{"formula": "Ga2SiTe", "sg": "I-42d", "xc": "LDA", "energy of formation [eV per atom]": -0.11}
{"formula": "Y4BNS2", "sg": "P2/m", "xc": "PET-OMat-S (machine-learned potential)", "remark": "without LO-TO splitting", "top optical phonon [cm⁻¹]": 502}